First-principles data

- orthorhombic TlI, (0 0 1) facet, top layer half a plane of TlI, then TlI: r2SCAN+rVV10 Δz of surface Tl (positive away from the slab center) -0.22 Å, Δz of surface I (positive away from the slab center) -0.05 Å
- β-SeO2 [Pmc21], (1 0 0) facet, top layer half a plane of SeO, then O: r2SCAN+rVV10 Δz of surface Se (positive away from the slab center) -0.59 Å, Δz of surface O (positive away from the slab center) -0.45 Å
- Zr2MgO5 [Cmcm], (1 1 0) facet, top layer 2 O, then O: DFT (r2SCAN) Δz of surface O (positive away from the slab center) -0.09 Å
- Sn2Zn2Ba [P4/nmm], (1 0 0) facet, top layer Sn2Zn2Ba, then Sn2Zn2Ba: DFT (r2SCAN) Δz of surface Ba (positive away from the slab center) -0.04 Å, Δz of surface Zn (positive away from the slab center) -0.06 Å, Δz of surface Sn (positive away from the slab center) 0.05 Å
- Ag2CaBaAs2 [P-3m1], (10-11) facet, top layer half a plane of Ca, then Ag: r2SCAN+rVV10 Δz of surface Ca (positive away from the slab center) -0.54 Å
- NpSi [Cmcm], (0 2 1) facet, top layer Np, then Si: DFT (r2SCAN) Δz of surface Np (positive away from the slab center) -0.06 Å
- InZnAsTe [R3m], (11-20) facet, top layer InZnAsTe, then InZnAsTe: r2SCAN+rVV10 Δz of surface As (positive away from the slab center) 0.29 Å, Δz of surface Zn (positive away from the slab center) -0.48 Å, Δz of surface In (positive away from the slab center) -0.54 Å, Δz of surface Te (positive away from the slab center) 0.18 Å
- A15 AuTa3 [Pm-3n], (2 1 1) facet, top layer Ta, then TaAu: DFT (r2SCAN) Δz of surface Ta (positive away from the slab center) -0.28 Å
- PaK2F7 [C2/c], (2 0 -1) facet, top layer half a plane of F, then F: DFT (r2SCAN) Δz of surface F (positive away from the slab center) 0.28 Å
- Pt4Pd3Fe [I4/mmm], (1 1 4) facet, top layer Pt4Pd3Fe, then Pt4Pd3Fe: DFT (r2SCAN) Δz of surface Pt (positive away from the slab center) -0.03 Å, Δz of surface Pd (positive away from the slab center) 0.02 Å, Δz of surface Fe (positive away from the slab center) -0.12 Å
- monoclinic WCoSr2O6, (1 0 -1) facet, top layer O, then O and O: r2SCAN+U Δz of surface O (positive away from the slab center) -0.18 Å
- FeVP [Pnma], (2 1 0) facet, top layer P, then V: DFT (r2SCAN) Δz of surface P (positive away from the slab center) 0.10 Å
- magnesiochromite (Cr2MgO4), (1 0 0) facet, top layer half a plane of Cr, then 2 O: r2SCAN+U Δz of surface Cr (positive away from the slab center) -0.41 Å
- Mo6HoSe8 [R-3], (10-11) facet, top layer half a plane of Ho, then Se: DFT (r2SCAN) Δz of surface Ho (positive away from the slab center) -1.83 Å
- CaBa2F6 [Immm], (0 0 1) facet, top layer half a plane of CaF2, then 2 F: DFT (r2SCAN) Δz of surface Ca (positive away from the slab center) -0.26 Å, Δz of surface F (positive away from the slab center) -0.02 Å
- Ti6SiAs2 [P-62m], (10-10) facet, top layer Ti, then As: DFT (r2SCAN) Δz of surface Ti (positive away from the slab center) -0.25 Å
- berthierite (FeSb2S4) [Pnma], (001) surface, ending in S over S and Fe: DFT (r2SCAN) Δz of surface S (positive away from the slab center) 0.06 Å
- CuAuSeS3 [P21/m], (10-2) surface, ending in half a plane of Se2S4 over S: DFT (r2SCAN) Δz of surface S (positive away from the slab center) 0.16 Å, Δz of surface Se (positive away from the slab center) 0.10 Å
- Sn2ZnGd [P4/nmm], (1 1 2) facet, top layer Sn, then Gd2Zn2Sn2: DFT (r2SCAN) Δz of surface Sn (positive away from the slab center) 0.08 Å
- perovskite YGaO3 [Pnma], (100) surface, ending in 2 O over Y: DFT (r2SCAN) Δz of surface O (positive away from the slab center) -0.21 Å
- CuIn2AsSe2 [I-4m2], (001) surface, ending in half a plane of Cu over Se: r2SCAN+rVV10 Δz of surface Cu (positive away from the slab center) -1.18 Å
- CuYCaTe3 [P21/m], (1 0 -1) facet, top layer Ca, then Te: r2SCAN+rVV10 Δz of surface Ca (positive away from the slab center) -0.65 Å
- AlPtSi [F-43m], (1 1 0) facet, top layer half a plane of AlPtSi, then AlPtSi: DFT (r2SCAN) Δz of surface Pt (positive away from the slab center) -0.21 Å, Δz of surface Al (positive away from the slab center) -0.29 Å, Δz of surface Si (positive away from the slab center) -0.20 Å
- Pt2Pd2SeS3 [P-4m2], (1 1 4) facet, top layer Pt2Pd2SeS3, then Pt2Pd2SeS3: DFT (r2SCAN) Δz of surface Pd (positive away from the slab center) -0.31 Å, Δz of surface S (positive away from the slab center) -0.10 Å, Δz of surface Pt (positive away from the slab center) -0.42 Å, Δz of surface Se (positive away from the slab center) 0.11 Å